At the AFQMC on cohesion (with the RPA's size correction) level, ilmenite-type MgGeO3 in R-3 shows an E_coh (AFQMC) of 5.17 eV atom⁻¹ and a correlation share of E_coh of 38 %.